Computed values

PBE run on ScTi2Ru3 (#164) (remark: doubtful: it includes the strain energy of another functional's geometry) finished: ΔH_mix relative to ScRu (Pm-3m) and TiRu (Pm-3m) = -11.98 meV/atom